Task: estimate the HSE result for Tc on Hf's site in monoclinic HfO2 [P21/c] (net spin 3 μB at charge 0 and 2 μB at charge -1) (remark: such values missed their lab check).
Answer: lattice relaxation energy in charge state 0, starting from the relaxed structure of charge state -1 0.86 eV, S (q = 0, from the q = -1 geometry) 15, effective phonon energy ħΩ in charge state 0, along the 0/-1 configuration coordinate 49 meV, lattice relaxation energy in charge state -1, starting from the relaxed structure of charge state 0 0.85 eV, S (q = -1, from the q = 0 geometry) 15 and effective phonon energy ħΩ in charge state -1, along the 0/-1 configuration coordinate 47 meV